Relaxed structures from a DFT study of interstitial Ni at the threading screw (c-type) dislocation in AlN (P63mc)

They can include metastable forms and reference structures, such as a clean host or a free molecule. Learned potentials proposed many of the starting structures, and made any amorphous part.

The defect in the perfect supercell (Al336N336Ni, charge -1, net moment 1 μB), relaxed in r2SCAN:
673
Lattice="17.088 -18.8346 0 20.1949 18.8346 0 0 0 9.9566" pbc="T T T"
Ni 17.089 -18.533 1.44
N 15.532 -14.332 1.878
N 18.644 -14.332 1.879
N 21.765 -14.335 1.883
N 10.866 -11.652 1.884
N 17.089 -11.651 1.891
N 23.311 -11.652 1.885
N 13.973 -11.649 1.884
N 20.204 -11.649 1.885
N 9.318 -8.967 1.884
N 12.425 -8.964 1.885
N 15.534 -8.965 1.887
N 18.643 -8.965 1.888
N 21.752 -8.963 1.886
N 24.859 -8.965 1.885
N 7.769 -6.279 1.882
N 10.875 -6.277 1.884
N 13.982 -6.277 1.886
N 17.089 -6.276 1.887
N 20.196 -6.276 1.887
N 23.303 -6.276 1.886
N 26.408 -6.277 1.884
N 29.513 -6.281 1.882
N 6.222 -3.591 1.88
N 9.326 -3.588 1.883
N 12.431 -3.587 1.885
N 15.536 -3.587 1.886
N 18.642 -3.587 1.886
N 21.747 -3.587 1.886
N 24.853 -3.587 1.885
N 27.957 -3.589 1.883
N 31.061 -3.592 1.88
N 1.606 -0.927 1.909
N 4.684 -0.899 1.875
N 7.78 -0.896 1.881
N 10.882 -0.897 1.884
N 13.985 -0.897 1.885
N 17.089 -0.897 1.886
N 20.194 -0.897 1.886
N 23.298 -0.897 1.885
N 26.401 -0.897 1.883
N 29.503 -0.897 1.88
N 32.599 -0.9 1.874
N 35.677 -0.927 1.91
N 3.158 1.816 1.868
N 6.245 1.802 1.877
N 9.337 1.796 1.883
N 12.436 1.794 1.884
N 15.538 1.793 1.885
N 18.642 1.793 1.885
N 21.745 1.793 1.885
N 24.847 1.794 1.884
N 27.947 1.796 1.882
N 31.038 1.802 1.877
N 34.125 1.815 1.867
N 7.779 4.49 1.884
N 10.882 4.486 1.884
N 13.985 4.484 1.884
N 17.089 4.483 1.884
N 20.193 4.483 1.884
N 23.298 4.483 1.884
N 26.402 4.485 1.883
N 29.504 4.489 1.883
N 32.606 4.499 1.883
N 9.327 7.178 1.885
N 12.431 7.175 1.884
N 15.535 7.172 1.883
N 18.641 7.171 1.883
N 21.747 7.172 1.883
N 24.852 7.173 1.883
N 27.957 7.177 1.883
N 10.876 9.866 1.884
N 13.98 9.862 1.882
N 17.086 9.859 1.881
N 20.194 9.859 1.88
N 23.302 9.859 1.881
N 26.408 9.863 1.882
N 15.529 12.547 1.879
N 18.638 12.544 1.876
N 21.751 12.544 1.876
N 24.86 12.547 1.879
N 17.074 15.229 1.871
N 20.195 15.224 1.865
N 23.315 15.229 1.872
Al 13.976 -15.229 2.461
Al 20.201 -15.229 2.461
Al 12.422 -12.549 2.474
Al 15.528 -12.546 2.474
Al 18.649 -12.546 2.474
Al 21.755 -12.549 2.475
Al 10.872 -9.862 2.474
Al 13.979 -9.862 2.476
Al 17.088 -9.863 2.479
Al 20.198 -9.861 2.476
Al 23.305 -9.862 2.475
Al 26.411 -9.864 2.474
Al 9.321 -7.174 2.473
Al 12.427 -7.173 2.475
Al 15.535 -7.175 2.476
Al 18.642 -7.175 2.477
Al 21.75 -7.173 2.476
Al 24.856 -7.173 2.475
Al 27.962 -7.175 2.473
Al 4.666 -4.491 2.466
Al 7.77 -4.485 2.471
Al 10.876 -4.484 2.474
Al 13.982 -4.485 2.475
Al 17.089 -4.485 2.476
Al 20.195 -4.485 2.476
Al 23.301 -4.484 2.475
Al 26.408 -4.484 2.474
Al 29.513 -4.486 2.471
Al 3.132 -1.809 2.461
Al 6.224 -1.795 2.469
Al 9.326 -1.794 2.472
Al 12.431 -1.794 2.474
Al 15.536 -1.795 2.475
Al 18.642 -1.795 2.475
Al 21.747 -1.794 2.475
Al 24.852 -1.794 2.474
Al 27.957 -1.794 2.472
Al 31.059 -1.795 2.469
Al 34.151 -1.809 2.461
Al 4.695 0.897 2.457
Al 7.783 0.897 2.471
Al 10.882 0.897 2.473
Al 13.985 0.896 2.475
Al 17.089 0.896 2.475
Al 20.194 0.896 2.475
Al 23.298 0.896 2.474
Al 26.401 0.897 2.473
Al 29.5 0.897 2.47
Al 32.589 0.897 2.456
Al 6.222 3.592 2.471
Al 9.327 3.589 2.473
Al 12.431 3.587 2.474
Al 15.536 3.587 2.474
Al 18.642 3.587 2.474
Al 21.747 3.587 2.474
Al 24.852 3.588 2.473
Al 27.956 3.589 2.472
Al 31.061 3.591 2.471
Al 7.772 6.281 2.474
Al 10.877 6.279 2.474
Al 13.982 6.277 2.474
Al 17.088 6.277 2.473
Al 20.194 6.277 2.473
Al 23.3 6.278 2.473
Al 26.406 6.279 2.473
Al 29.512 6.281 2.473
Al 12.428 8.968 2.473
Al 15.534 8.967 2.472
Al 18.641 8.967 2.47
Al 21.748 8.967 2.47
Al 24.855 8.968 2.471
Al 27.961 8.969 2.473
Al 13.979 11.657 2.471
Al 17.086 11.656 2.468
Al 20.195 11.657 2.466
Al 23.304 11.656 2.468
Al 26.41 11.657 2.471
Al 15.529 14.343 2.466
Al 18.634 14.345 2.457
Al 21.755 14.345 2.457
Al 20.195 17.002 2.487
N 17.089 -16.965 2.598
Al 17.088 -15.165 2.564
Al 1.685 0.95 2.617
Al 35.599 0.95 2.616
N 13.97 -15.227 4.361
N 20.207 -15.227 4.362
N 12.419 -12.544 4.374
N 15.52 -12.526 4.375
N 18.657 -12.526 4.375
N 21.758 -12.543 4.375
N 10.871 -9.86 4.374
N 13.976 -9.852 4.375
N 17.089 -9.857 4.378
N 20.201 -9.852 4.376
N 23.306 -9.859 4.375
N 26.411 -9.864 4.374
N 9.322 -7.174 4.373
N 12.427 -7.17 4.375
N 15.535 -7.171 4.376
N 18.643 -7.171 4.376
N 21.75 -7.169 4.375
N 24.856 -7.173 4.374
N 27.96 -7.176 4.373
N 4.673 -4.498 4.367
N 7.774 -4.487 4.371
N 10.878 -4.484 4.373
N 13.983 -4.483 4.375
N 17.089 -4.483 4.376
N 20.195 -4.483 4.375
N 23.301 -4.483 4.375
N 26.405 -4.485 4.373
N 29.509 -4.488 4.371
N 3.143 -1.825 4.36
N 6.23 -1.798 4.369
N 9.331 -1.795 4.372
N 12.433 -1.794 4.374
N 15.537 -1.794 4.375
N 18.642 -1.794 4.375
N 21.746 -1.794 4.375
N 24.85 -1.794 4.374
N 27.953 -1.796 4.372
N 31.053 -1.799 4.369
N 34.14 -1.825 4.359
N 4.706 0.895 4.354
N 7.79 0.896 4.37
N 10.886 0.896 4.373
N 13.987 0.896 4.374
N 17.09 0.896 4.375
N 20.193 0.896 4.374
N 23.296 0.896 4.374
N 26.397 0.896 4.372
N 29.493 0.895 4.369
N 32.577 0.895 4.354
N 6.227 3.593 4.372
N 9.33 3.589 4.373
N 12.433 3.587 4.374
N 15.537 3.586 4.374
N 18.641 3.586 4.374
N 21.746 3.586 4.373
N 24.85 3.587 4.373
N 27.954 3.589 4.372
N 31.057 3.592 4.371
N 7.774 6.283 4.374
N 10.878 6.279 4.373
N 13.982 6.276 4.373
N 17.088 6.275 4.373
N 20.194 6.275 4.372
N 23.3 6.276 4.372
N 26.405 6.278 4.373
N 29.51 6.282 4.373
N 12.427 8.967 4.373
N 15.533 8.964 4.372
N 18.64 8.964 4.37
N 21.748 8.964 4.37
N 24.856 8.966 4.371
N 27.962 8.969 4.373
N 13.976 11.653 4.371
N 17.083 11.651 4.368
N 20.194 11.652 4.366
N 23.306 11.652 4.368
N 26.413 11.654 4.371
N 15.521 14.336 4.367
N 18.633 14.337 4.357
N 21.757 14.337 4.357
N 20.195 17.017 4.368
N 17.088 -15.111 4.462
N 1.669 0.86 4.483
N 35.615 0.859 4.482
Al 17.088 -17.019 4.722
Al 1.579 -0.939 4.945
Al 35.704 -0.939 4.945
Al 20.195 15.225 4.947
Al 15.513 -14.317 4.991
Al 18.663 -14.316 4.992
Al 21.758 -14.341 4.96
Al 10.868 -11.655 4.964
Al 17.088 -11.658 4.964
Al 23.308 -11.654 4.965
Al 13.973 -11.647 4.967
Al 20.203 -11.646 4.967
Al 9.319 -8.967 4.963
Al 12.424 -8.964 4.965
Al 15.534 -8.967 4.966
Al 18.643 -8.967 4.966
Al 21.752 -8.964 4.965
Al 24.858 -8.966 4.964
Al 7.768 -6.278 4.961
Al 10.874 -6.276 4.963
Al 13.981 -6.278 4.965
Al 17.088 -6.278 4.965
Al 20.196 -6.277 4.965
Al 23.303 -6.276 4.965
Al 26.409 -6.277 4.963
Al 29.515 -6.279 4.961
Al 6.217 -3.589 4.958
Al 9.323 -3.588 4.962
Al 12.429 -3.588 4.964
Al 15.536 -3.588 4.965
Al 18.642 -3.588 4.965
Al 21.748 -3.588 4.965
Al 24.854 -3.587 4.963
Al 27.96 -3.588 4.961
Al 31.066 -3.589 4.958
Al 4.669 -0.898 4.955
Al 7.775 -0.897 4.96
Al 10.879 -0.897 4.963
Al 13.984 -0.898 4.964
Al 17.089 -0.898 4.965
Al 20.194 -0.898 4.964
Al 23.299 -0.897 4.964
Al 26.404 -0.897 4.962
Al 29.509 -0.898 4.96
Al 32.614 -0.898 4.955
Al 3.177 1.815 4.973
Al 6.237 1.795 4.96
Al 9.333 1.795 4.962
Al 12.434 1.794 4.963
Al 15.537 1.793 4.964
Al 18.642 1.793 4.964
Al 21.746 1.793 4.964
Al 24.85 1.794 4.963
Al 27.951 1.795 4.962
Al 31.046 1.795 4.959
Al 34.106 1.815 4.972
Al 7.775 4.487 4.962
Al 10.879 4.485 4.963
Al 13.984 4.484 4.963
Al 17.089 4.484 4.963
Al 20.194 4.484 4.963
Al 23.299 4.484 4.963
Al 26.404 4.485 4.962
Al 29.509 4.487 4.962
Al 32.613 4.493 4.96
Al 9.325 7.177 4.963
Al 12.429 7.175 4.963
Al 15.535 7.174 4.962
Al 18.641 7.174 4.962
Al 21.747 7.174 4.961
Al 24.854 7.174 4.962
Al 27.959 7.176 4.963
Al 10.876 9.866 4.963
Al 13.981 9.864 4.962
Al 17.087 9.863 4.96
Al 20.195 9.864 4.959
Al 23.302 9.863 4.96
Al 26.409 9.864 4.961
Al 15.531 12.55 4.959
Al 18.639 12.551 4.954
Al 21.75 12.551 4.954
Al 24.859 12.551 4.959
Al 17.078 15.233 4.957
Al 23.312 15.234 4.957
N 17.088 -17.039 6.754
N 1.56 -0.944 6.819
N 35.723 -0.944 6.818
N 3.177 1.83 6.833
N 34.106 1.83 6.832
N 20.195 15.206 6.831
N 15.51 -14.337 6.882
N 18.666 -14.336 6.882
N 21.767 -14.336 6.861
N 10.866 -11.652 6.863
N 13.976 -11.651 6.868
N 17.088 -11.658 6.867
N 20.201 -11.651 6.868
N 23.311 -11.652 6.864
N 9.318 -8.966 6.863
N 12.425 -8.964 6.865
N 15.535 -8.966 6.866
N 18.643 -8.966 6.866
N 21.752 -8.964 6.865
N 24.859 -8.965 6.864
N 7.769 -6.279 6.861
N 10.875 -6.277 6.863
N 13.982 -6.277 6.865
N 17.089 -6.277 6.865
N 20.195 -6.277 6.865
N 23.303 -6.276 6.864
N 26.409 -6.277 6.863
N 29.514 -6.28 6.861
N 6.218 -3.59 6.858
N 9.324 -3.588 6.862
N 12.43 -3.588 6.864
N 15.536 -3.587 6.864
N 18.642 -3.587 6.865
N 21.747 -3.587 6.864
N 24.853 -3.587 6.863
N 27.959 -3.588 6.861
N 31.065 -3.59 6.858
N 4.667 -0.895 6.856
N 7.776 -0.897 6.86
N 10.88 -0.897 6.862
N 13.985 -0.897 6.864
N 17.089 -0.897 6.864
N 20.194 -0.897 6.864
N 23.299 -0.897 6.863
N 26.403 -0.897 6.862
N 29.508 -0.898 6.86
N 32.616 -0.896 6.856
N 6.239 1.798 6.859
N 9.335 1.796 6.861
N 12.435 1.794 6.863
N 15.538 1.793 6.863
N 18.641 1.793 6.864
N 21.745 1.793 6.863
N 24.848 1.794 6.862
N 27.948 1.795 6.861
N 31.045 1.797 6.859
N 7.78 4.49 6.862
N 10.882 4.486 6.863
N 13.985 4.484 6.863
N 17.089 4.483 6.863
N 20.194 4.482 6.862
N 23.298 4.483 6.862
N 26.402 4.485 6.862
N 29.504 4.489 6.861
N 32.605 4.498 6.86
N 9.326 7.178 6.863
N 12.431 7.175 6.863
N 15.535 7.172 6.862
N 18.641 7.171 6.861
N 21.747 7.171 6.861
N 24.853 7.173 6.861
N 27.957 7.177 6.862
N 10.876 9.866 6.862
N 13.98 9.862 6.861
N 17.086 9.859 6.859
N 20.194 9.858 6.858
N 23.302 9.859 6.859
N 26.408 9.864 6.861
N 15.531 12.549 6.859
N 18.638 12.542 6.853
N 21.751 12.542 6.853
N 24.858 12.55 6.859
N 17.081 15.234 6.856
N 23.308 15.234 6.856
Al 1.584 0.895 7.271
Al 35.699 0.895 7.271
Al 17.088 -15.267 7.385
Al 4.661 -4.486 7.449
Al 7.767 -4.483 7.45
Al 29.516 -4.484 7.449
Al 6.214 -1.793 7.447
Al 31.069 -1.793 7.447
Al 29.504 0.897 7.45
Al 6.222 3.59 7.449
Al 31.061 3.59 7.448
Al 18.641 8.967 7.449
Al 21.748 8.967 7.449
Al 24.855 8.967 7.45
Al 13.98 11.658 7.45
Al 17.086 11.656 7.447
Al 20.195 11.656 7.445
Al 23.303 11.656 7.447
Al 26.409 11.659 7.45
Al 15.533 14.348 7.448
Al 18.64 14.342 7.442
Al 21.75 14.342 7.442
Al 20.195 17.013 7.403
Al 13.964 -15.241 7.459
Al 20.213 -15.241 7.46
Al 12.422 -12.551 7.453
Al 15.532 -12.555 7.464
Al 18.645 -12.555 7.464
Al 21.754 -12.551 7.454
Al 10.872 -9.863 7.453
Al 13.98 -9.864 7.456
Al 17.088 -9.869 7.455
Al 20.197 -9.864 7.456
Al 23.305 -9.862 7.454
Al 26.411 -9.864 7.453
Al 9.32 -7.173 7.452
Al 12.427 -7.174 7.454
Al 15.535 -7.176 7.455
Al 18.642 -7.176 7.455
Al 21.749 -7.174 7.455
Al 24.856 -7.173 7.453
Al 27.963 -7.174 7.452
Al 10.875 -4.484 7.452
Al 13.982 -4.485 7.454
Al 17.088 -4.485 7.454
Al 20.195 -4.485 7.454
Al 23.302 -4.484 7.454
Al 26.408 -4.484 7.452
Al 3.103 -1.796 7.451
Al 9.323 -1.794 7.451
Al 12.43 -1.795 7.453
Al 15.536 -1.795 7.454
Al 18.642 -1.795 7.454
Al 21.747 -1.794 7.454
Al 24.853 -1.794 7.452
Al 27.96 -1.794 7.451
Al 34.18 -1.796 7.451
Al 4.677 0.9 7.454
Al 7.779 0.897 7.45
Al 10.881 0.896 7.452
Al 13.985 0.896 7.453
Al 17.089 0.896 7.453
Al 20.194 0.896 7.453
Al 23.298 0.896 7.453
Al 26.402 0.896 7.452
Al 32.606 0.899 7.453
Al 9.327 3.588 7.452
Al 12.431 3.587 7.452
Al 15.536 3.587 7.452
Al 18.642 3.587 7.452
Al 21.747 3.587 7.452
Al 24.852 3.587 7.452
Al 27.957 3.588 7.451
Al 7.771 6.281 7.452
Al 10.877 6.279 7.452
Al 13.982 6.277 7.452
Al 17.088 6.277 7.451
Al 20.194 6.277 7.451
Al 23.3 6.278 7.451
Al 26.406 6.278 7.451
Al 29.512 6.28 7.452
Al 12.428 8.969 7.452
Al 15.534 8.967 7.45
Al 27.961 8.97 7.452
N 1.67 0.899 9.131
N 35.613 0.899 9.13
N 17.088 -15.291 9.321
N 4.664 -4.487 9.347
N 7.771 -4.485 9.349
N 29.512 -4.486 9.349
N 3.1 -1.792 9.346
N 6.22 -1.796 9.346
N 27.956 -1.795 9.35
N 31.063 -1.796 9.346
N 34.183 -1.792 9.346
N 7.785 0.897 9.349
N 29.498 0.896 9.348
N 32.591 0.898 9.35
N 6.226 3.593 9.349
N 31.058 3.593 9.348
N 15.533 8.964 9.35
N 18.64 8.964 9.349
N 21.748 8.964 9.349
N 24.856 8.965 9.35
N 13.978 11.656 9.349
N 17.083 11.65 9.346
N 20.195 11.65 9.345
N 23.306 11.651 9.346
N 26.411 11.657 9.349
N 15.53 14.346 9.346
N 18.634 14.33 9.341
N 21.755 14.331 9.341
N 20.195 16.971 9.269
N 13.965 -15.237 9.356
N 20.211 -15.237 9.357
N 15.537 -12.561 9.361
N 18.64 -12.561 9.361
N 12.422 -12.549 9.352
N 21.755 -12.549 9.353
N 10.872 -9.862 9.352
N 13.981 -9.864 9.355
N 17.089 -9.865 9.355
N 20.196 -9.864 9.355
N 23.305 -9.861 9.353
N 26.411 -9.864 9.352
N 9.322 -7.174 9.351
N 12.429 -7.173 9.353
N 15.535 -7.174 9.354
N 18.642 -7.174 9.355
N 21.749 -7.173 9.354
N 24.855 -7.173 9.353
N 27.961 -7.175 9.351
N 10.877 -4.484 9.352
N 13.983 -4.484 9.353
N 17.089 -4.484 9.354
N 20.195 -4.484 9.354
N 23.3 -4.484 9.353
N 26.406 -4.484 9.351
N 9.327 -1.795 9.35
N 12.432 -1.795 9.352
N 15.537 -1.795 9.353
N 18.642 -1.795 9.354
N 21.746 -1.794 9.353
N 24.851 -1.794 9.352
N 4.692 0.898 9.35
N 10.884 0.896 9.351
N 13.986 0.896 9.352
N 17.09 0.895 9.353
N 20.193 0.895 9.353
N 23.297 0.896 9.352
N 26.399 0.896 9.351
N 9.329 3.589 9.351
N 12.432 3.587 9.352
N 15.537 3.586 9.352
N 18.641 3.586 9.352
N 21.746 3.586 9.352
N 24.85 3.587 9.351
N 27.954 3.588 9.351
N 7.773 6.282 9.352
N 10.878 6.279 9.352
N 13.982 6.276 9.351
N 17.088 6.275 9.351
N 20.194 6.275 9.351
N 23.3 6.276 9.351
N 26.406 6.278 9.351
N 29.511 6.282 9.351
N 12.428 8.968 9.351
N 27.961 8.97 9.351
Al 17.088 -17.175 9.641
Al 15.547 -14.379 9.933
Al 18.629 -14.379 9.933
Al 21.756 -14.347 9.942
Al 10.871 -11.657 9.941
Al 13.982 -11.665 9.942
Al 17.088 -11.665 9.947
Al 20.194 -11.665 9.943
Al 23.305 -11.657 9.942
Al 9.319 -8.967 9.941
Al 12.428 -8.969 9.942
Al 15.535 -8.971 9.944
Al 18.641 -8.971 9.944
Al 21.749 -8.969 9.943
Al 24.857 -8.967 9.942
Al 7.767 -6.277 9.939
Al 10.874 -6.278 9.941
Al 13.982 -6.279 9.943
Al 17.088 -6.28 9.944
Al 20.195 -6.279 9.943
Al 23.302 -6.278 9.943
Al 26.409 -6.277 9.941
Al 29.516 -6.278 9.939
Al 6.213 -3.586 9.936
Al 9.322 -3.587 9.94
Al 12.429 -3.588 9.942
Al 15.535 -3.589 9.943
Al 18.642 -3.589 9.943
Al 21.748 -3.588 9.943
Al 24.855 -3.588 9.941
Al 27.962 -3.587 9.939
Al 31.07 -3.587 9.936
Al 4.652 -0.898 9.93
Al 7.769 -0.897 9.937
Al 10.877 -0.897 9.94
Al 13.983 -0.898 9.942
Al 17.089 -0.898 9.943
Al 20.194 -0.898 9.943
Al 23.3 -0.897 9.942
Al 26.406 -0.897 9.94
Al 29.515 -0.897 9.937
Al 32.631 -0.898 9.93
Al 1.497 -0.845 9.896
Al 35.787 -0.845 9.897
Al 3.11 1.786 9.902
Al 6.229 1.796 9.936
Al 9.33 1.794 9.94
Al 12.433 1.794 9.942
Al 15.537 1.793 9.942
Al 18.642 1.793 9.942
Al 21.746 1.793 9.942
Al 24.85 1.794 9.941
Al 27.953 1.794 9.939
Al 31.054 1.796 9.936
Al 34.173 1.786 9.902
Al 7.773 4.487 9.94
Al 10.878 4.485 9.941
Al 13.983 4.484 9.941
Al 17.089 4.484 9.941
Al 20.194 4.484 9.941
Al 23.3 4.484 9.941
Al 26.405 4.485 9.941
Al 29.51 4.487 9.94
Al 32.616 4.488 9.941
Al 9.324 7.177 9.941
Al 12.429 7.175 9.941
Al 15.535 7.174 9.94
Al 18.641 7.174 9.94
Al 21.748 7.174 9.94
Al 24.854 7.174 9.94
Al 27.96 7.176 9.94
Al 10.876 9.867 9.941
Al 13.981 9.865 9.939
Al 17.087 9.863 9.938
Al 20.195 9.863 9.937
Al 23.302 9.863 9.938
Al 26.408 9.866 9.939
Al 18.639 12.55 9.933
Al 15.535 12.557 9.936
Al 21.75 12.55 9.933
Al 24.855 12.557 9.936
Al 20.195 15.234 9.914
Al 17.094 15.256 9.929
Al 23.296 15.256 9.929
